Calculated properties

At the HSE06 at r2SCAN's lattice level, a carbon interstitial neighboring a substitutional bismuth dopant (C<sub>i</sub>–Bi<sub>Si</sub>) in elemental silicon (Si) (charge +1, Cs symmetry, local vibrational mode: the highest of 3) shows a harmonic frequency calculated in the 64-atom host supercell with one k-point of 1023 cm^-1.
At the rev-vdW-DF2 level, the band of the C-C stretch of CH3 bonded to C (mixed with the N-C stretch of CH3 bonded to N; one mode per cell) at the reacting site after the step O-H* + Hf(NEtMe)4 → O-Hf(NEtMe)3* + HNEtMe on amorphous SiO<sub>2</sub> with a surface OH density of 4.1 nm⁻² (1.5 nm² cell) (remark: such values missed their lab check in r2SCAN+rVV10; one small patch, and a learned potential made the glass; the product may have lower forms) shows a harmonic vibrational frequency of 1016 cm^-1.